Computed values

Formula  Case  Method  Remark  Bond dissociation energy at 0 K [eV]
cleavage of the CHF₂–CH₂ bond in gas-phase CHF₂CH₂  parent molecule: 2,2-difluoroethyl radical  B2GP-PLYP-D3(BJ)//ωB97X-D3(BJ)  not checked against measurements  4.31
gas-phase dissociation Rh(C5Me5)(cod) → Rh(cod) + C5Me5  cod: 1,5-cyclooctadiene  ωB97M-V//ωB97X-D3(BJ)  not checked against measurements  3.95
gas-phase dissociation CH2=CMeCOOMe → CH3C(CH2)CO + OCH3  parent molecule: methyl methacrylate  ωB97M-V//ωB97X-D3(BJ)  not checked against measurements  4.16
Li–OH bond cleavage in gas-phase Li(OH)  -  ωB97M-V//ωB97X-D3(BJ)  not checked against measurements  4.38
gas-phase dissociation Si(OMe)3(OiPr) → Si(OMe)3 + OiPr  -  PBE0-D3(BJ)//ωB97X-D3(BJ)  not checked against measurements  5.12
cleavage of the Nb(NH₂)₄–NH₂ bond in gas-phase Nb(NH₂)₅  -  PBE0-D3(BJ)//ωB97X-D3(BJ)  not checked against measurements  2.65
the gas-phase dissociation Si(OMe)2(OiPr) → Si(OMe)2 + OiPr  -  PBE0-D3(BJ)//ωB97X-D3(BJ)  not checked against measurements  2.86
the gas-phase dissociation GaH3(NH3) → GaH3 + NH3  -  CCSD(T)//ωB97X-D3(BJ)  not checked against measurements  0.83